Simulation summary

With DD-RSH-CAM, we obtain for rhombohedral CaCl3K (space group R3c) a calculated DD-RSH-CAM Eg(min. direct) − Eg(fundamental) of 0.00 eV.

With DD-RSH-CAM with spin-orbit coupling, we obtain for Sr3P2N3 (space group Cmce) a calculated DD-RSH-CAM Eg(min. direct) − Eg(fundamental) of 0.28 eV.

Calculations on orthorhombic ordered In0.5Al0.5Cl2 (space group Pnma) with DD-RSH-CAM with spin-orbit coupling yield a calculated DD-RSH-CAM Eg(min. direct) − Eg(fundamental) of 0.05 eV.

With DD-RSH-CAM with spin-orbit coupling, we obtain for tetragonal GeRb2Se4Zn (space group I-42m) a calculated DD-RSH-CAM Eg(min. direct) − Eg(fundamental) of 0.49 eV.

Calculations on tetragonal GeHgS4Tl2 (space group I-42m) with DD-RSH-CAM with spin-orbit coupling yield a calculated DD-RSH-CAM Eg(min. direct) − Eg(fundamental) of 0.00 eV.

Calculations on Pb2AlBr7 (space group P31m) with DD-RSH-CAM with spin-orbit coupling yield a calculated DD-RSH-CAM Eg(min. direct) − Eg(fundamental) of 0.12 eV.

With DD-RSH-CAM with spin-orbit coupling, we obtain for matlockite (ClFPb) a calculated DD-RSH-CAM Eg(min. direct) − Eg(fundamental) of 0.12 eV.

Calculations on rhombohedral Ba2ClN (space group R-3m) with DD-RSH-CAM with spin-orbit coupling yield a calculated DD-RSH-CAM Eg(min. direct) − Eg(fundamental) of 0.00 eV.

Calculations on tetragonal Cs2H4Mg (space group I4/mmm) with DD-RSH-CAM with spin-orbit coupling yield a calculated DD-RSH-CAM Eg(min. direct) − Eg(fundamental) of 0.20 eV.

Calculations on cubic Ag3NaS2 (space group Fd-3m) with DD-RSH-CAM with spin-orbit coupling yield a calculated DD-RSH-CAM Eg(min. direct) − Eg(fundamental) of 0.00 eV.

Calculations on tetragonal CuHgPS4 (space group I-4) with DD-RSH-CAM with spin-orbit coupling yield a calculated DD-RSH-CAM Eg(min. direct) − Eg(fundamental) of 0.34 eV.

Calculations on TlCaBr3 (space group Cmcm) with DD-RSH-CAM with spin-orbit coupling yield a calculated DD-RSH-CAM Eg(min. direct) − Eg(fundamental) of 0.19 eV.

Calculations on trigonal AlMg2SbSe5 (space group P3m1) with DD-RSH-CAM with spin-orbit coupling yield a calculated DD-RSH-CAM Eg(min. direct) − Eg(fundamental) of 0.28 eV.

With DD-RSH-CAM with spin-orbit coupling, we obtain for monoclinic ordered Ba2Cd0.5Zn0.5P2 (space group Cm) a calculated DD-RSH-CAM Eg(min. direct) − Eg(fundamental) of 0.00 eV.

With DD-RSH-CAM with spin-orbit coupling, we obtain for GeS2 (space group I-42d) a calculated DD-RSH-CAM Eg(min. direct) − Eg(fundamental) of 0.13 eV.

With DD-RSH-CAM with spin-orbit coupling, we obtain for rocksalt AgCl (space group Fm-3m) a calculated DD-RSH-CAM Eg(min. direct) − Eg(fundamental) of 2.02 eV.

With DD-RSH-CAM, we obtain for KSiBO4 (space group P31c) a calculated DD-RSH-CAM Eg(min. direct) − Eg(fundamental) of 0.00 eV.

Calculations on orthorhombic I3KSr (space group Cmcm) with DD-RSH-CAM with spin-orbit coupling yield a calculated DD-RSH-CAM Eg(min. direct) − Eg(fundamental) of 0.17 eV.

Calculations on Na2BaSe2 (space group P-3m1) with DD-RSH-CAM with spin-orbit coupling yield a calculated DD-RSH-CAM Eg(min. direct) − Eg(fundamental) of 0.00 eV.

With DD-RSH-CAM with spin-orbit coupling, we obtain for Zn2TeS (space group Pmc21) a calculated DD-RSH-CAM Eg(min. direct) − Eg(fundamental) of 0.00 eV.

With DD-RSH-CAM with spin-orbit coupling, we obtain for CsCl-type ClTl a calculated DD-RSH-CAM Eg(min. direct) − Eg(fundamental) of 0.26 eV.

With DD-RSH-CAM with spin-orbit coupling, we obtain for K6BiH2Br (space group Pmn21) a calculated DD-RSH-CAM Eg(min. direct) − Eg(fundamental) of 0.00 eV.

Calculations on orthorhombic ordered In0.25Ga0.75N (space group Pmn21) with DD-RSH-CAM with spin-orbit coupling yield a calculated DD-RSH-CAM Eg(min. direct) − Eg(fundamental) of 0.00 eV.

With DD-RSH-CAM with spin-orbit coupling, we obtain for orthorhombic AgI2Na (space group Cmmm) a calculated DD-RSH-CAM Eg(min. direct) − Eg(fundamental) of 0.00 eV.

With DD-RSH-CAM with spin-orbit coupling, we obtain for K2TlCl3 (space group Cmmm) a calculated DD-RSH-CAM Eg(min. direct) − Eg(fundamental) of 0.00 eV.

Calculations on chalcopyrite AlLiTe2 with DD-RSH-CAM with spin-orbit coupling yield a calculated DD-RSH-CAM Eg(min. direct) − Eg(fundamental) of 0.00 eV.

Calculations on CaPb(CN2)2 (space group R-3m) with DD-RSH-CAM with spin-orbit coupling yield a calculated DD-RSH-CAM Eg(min. direct) − Eg(fundamental) of 0.76 eV.

Calculations on ZnAl2S4 (space group Pc) with DD-RSH-CAM with spin-orbit coupling yield a calculated DD-RSH-CAM Eg(min. direct) − Eg(fundamental) of 0.00 eV.

With DD-RSH-CAM with spin-orbit coupling, we obtain for Tl3InCl6 (space group Fm-3m) a calculated DD-RSH-CAM Eg(min. direct) − Eg(fundamental) of 0.00 eV.

With DD-RSH-CAM, we obtain for monoclinic BH4Li (space group Cc) a calculated DD-RSH-CAM Eg(min. direct) − Eg(fundamental) of 0.66 eV.

Calculations on rhombohedral Ag2F3Na (space group R-3m) with DD-RSH-CAM with spin-orbit coupling yield a calculated DD-RSH-CAM Eg(min. direct) − Eg(fundamental) of 0.44 eV.

With DD-RSH-CAM with spin-orbit coupling, we obtain for half-Heusler CdLiP a calculated DD-RSH-CAM Eg(min. direct) − Eg(fundamental) of 0.00 eV.